DFT results

HSE06 on r2SCAN+rVV10 geometries predicts that a free-standing (101) film of 3 cation layers cut from polar orthorhombic (Pca21) Hf0.5Zr0.5O2 (polar axis c, Hf and Zr in alternate planes, bare, faces named by its polarization as cut) (remark: not checked against measurements; the film left that phase as it relaxed, and what it became depends on the search; the k-mesh can miss a band edge) has an ionization energy at the positive polar face of 7.82 eV, an ionization energy of the negative polar surface of 7.74 eV, an electron affinity (EA) on the face with positive polarisation charge of 2.86 eV, an electron affinity (negative polarization face) of 2.78 eV and a computed band gap Eg (counting any surface states) of 5.0 eV. one-shot HSE06 on r2SCAN+rVV10 orbitals and geometries gives a free-standing (110) film of 8 cation layers cut from monoclinic (P21/c) HfO2 (in-plane lattice relaxed, with areas as cut, bare) (remark: this method missed its lab check; the k-mesh can miss a band edge) an ionisation energy from the bulk band edge (mean of both faces) of 6.97 eV. r2SCAN+rVV10 predicts that a Pca2_1 ZrO2 (001) slab in vacuum (6 cation layers) (polar axis c, with 1 × (F⁻ added on the positive face and O replaced by F on the negative face) per 27 Å² cell) (remark: not checked against measurements; the k-mesh can miss a band edge) has an ionization energy at the positive polar face of 6.23 eV, an ionization energy of the negative polar surface of 7.30 eV, an electron affinity (EA) on the face with positive polarisation charge of 2.70 eV, an electron affinity (negative polarization face) of 3.77 eV and a computed band gap Eg (counting any surface states) of 3.5 eV. one-shot HSE06 on r2SCAN+rVV10 orbitals and geometries predicts that a free-standing (001) film of 6 cation layers cut from brookite (Pbca) TiO2 (indexed on a 9.2 × 5.4 × 5.1 Å cell, with 1 NH3 taken up on each face per 50 Å² cell) (remark: this method missed its lab check; sensitive to the arrangement of H; the k-mesh can miss a band edge) has an ionisation energy from the bulk band edge (mean of both faces) of 7.08 eV.